orthorhombic ReCoB [Pnma, no. 62] was studied in DFT (PBEsol), where its E_f equals -0.34 eV per atom.

Within DFT (r2SCAN), cubic ordered Sr₀.₅Ca₀.₅Pt₃O₄ [Pm-3, no. 200] (remark: doubtful: it includes the strain energy of another functional's geometry) is found to have an E_f of -1.25 eV per atom.

orthorhombic PtPdSi₂ [Pmn2₁, no. 31] was studied in DFT (PBEsol), where its E_f equals -0.69 eV per atom.

Na2Li2SeS3 [P3m1] was studied in PET-OMat-S (machine-learned potential), where its E_f equals -0.86 eV per atom.

rhombohedral Ru₂NiCu [R-3m, no. 166] was studied in DFT (PBEsol), where its E_f equals 0.23 eV per atom.

tetragonal IrCuAl₄ [I422, no. 97] was studied in DFT (PBEsol), where its E_f equals -0.43 eV per atom.

Within DFT (PBE), tetragonal LaSi₂TaO₈ [I-4m2, no. 119] (remark: doubtful: it includes the strain energy of another functional's geometry) is found to have an E_f of -2.76 eV per atom.

Within DFT (r2SCAN), rhombohedral Pt₃Se₄S₂ [R3, no. 146] (remark: doubtful: it includes the strain energy of another functional's geometry) is found to have an E_f of -0.42 eV per atom.

Within MACE-MPA-0 (machine-learned potential), monoclinic Nb₃Co₈ [C2/m, no. 12] is found to have an E_f of -0.06 eV per atom.

ZrPtSe3Te [Cm] was studied in PBE+D3(BJ), where its E_f equals -0.71 eV per atom.

Within PET-OMAD-S (machine-learned potential), monoclinic ordered Ge₀.₅Si₃.₅C [Cm, no. 8] is found to have an E_f of 0.14 eV per atom.

Within DFT (PBE), orthorhombic RuIr₂NiSi₈ [Pmmm, no. 47] (remark: doubtful: it includes the strain energy of another functional's geometry) is found to have an E_f of -0.39 eV per atom.